Computed values

formula	space group	system	functional	remark	result
TiTaNi2Si2	Amm2	(010) surface, 5.9 Å film	PBEsol	-	surface energy γ 2.3 J m-2
LuZnSn2 intermetallic	P4/nmm, tetragonal	(100) facet, thickness t = 4.3 Å	vdW-DF2	doubtful	density of states within about 0.2 eV of the Fermi energy 0.577 states/eV per atom
PdCl2 (palladous chloride)	-	Pd_{Cl}× in a sheet, simulation box of 36 atoms	r2SCAN+rVV10	doubtful	E_vac − E_VBM 6.4 eV
(100) ordered Ga0.5Al0.5N surface	Pca2_1, orthorhombic	thickness t = 8.2 Å	LDA	-	electron affinity χ 3.8 eV
Sr2Au3Zn4Al intermetallic	C222, orthorhombic	Ga_{Au} (5-fold site), substitution level 1/9	PET-MAD-S 1.6 (machine-learned potential)	doubtful: the cells may differ in a second way, such as a distortion that only some of them made, so their differences needn't come from the stated change	energy of substitution 0.5 eV
ordered Si2.5Ge0.5C2	Imm2, orthorhombic	-	LDA	-	E_f 0.0 eV/atom
Cd2Hg2ZnTe5	I-4m2	(100) surface, 6.8 Å film	r2SCAN+D3(BJ)-ATM	-	E_vac − E_VBM 5.1 eV
CSi7	C2/m	-	HSE06	doubtful: it includes the strain energy of another functional's geometry	E_f 1.0 eV/atom
RuCuZn2 intermetallic	P4/mmm, tetragonal	v_{Ru}×, simulation box of 32 atoms	r²SCAN	-	average outward relaxation of the first-neighbor shell around the defect -0.040 Å; displacement d_max of the most displaced host atom 0.089 Å
(100) Y4SiSe3 surface	I4/mmm, tetragonal	thickness t = 8.6 Å	SG4	-	WF 2.9 eV
niobium nickel phosphide (Nb4NiP)	P4/mcc, tetragonal	P_{Ni}×, simulation box of 24 atoms	HSE06	-	density of states within about 0.4 eV of the Fermi energy 0.575 states/eV per atom
Fe4Co3 intermetallic	-	(001)-oriented slab, t_film ≈ 10 Å, surface ∥ parent {100}_cubic, outermost Fe → Cr	HSE06	-	calculated band-gap energy 0.0 eV
calcium magnesium telluride (Ca2MgTe3)	Immm, orthorhombic	-	r2SCAN+D3(BJ)	-	strong-absorption onset (α = 10 μm⁻¹) 3.296 eV; reflectance at 589 nm 22.98 %; real part of the complex refractive index at 589 nm 2.842; optical constant k at λ = 589 nm 0.000; real part of the complex refractive index at 193 nm 1.632; optical constant k at λ = 193 nm 2.410
(010) SrTeF6 surface	C2/m, monoclinic	thickness t = 9.5 Å	mBEEF	-	calculated band-gap energy 3.4 eV
palladium platinum nickel germanide (PdPt2NiGe2)	P3m1, trigonal	Ir_{Pt} (next to 4 Ge, 3 Pd and 3 Pt), substitution level 1/12	PBEsol	-	density of states within about 0.4 eV of the Fermi energy 0.380 states/eV per atom
Pt3Cu4 intermetallic	R3m, rhombohedral	(11-20) facet, thickness t = 4.0 Å	HISS	-	WF 4.8 eV